First-principles data

AlAs–Si$_{0.03125}$Ge$_{0.875}$Sn$_{0.09375}$ heterointerface, pseudomorphic on Ge(110) by HSE06 with spin–orbit coupling (remark: a layer has next to no gap) → calculated first layer's gap 1.97 eV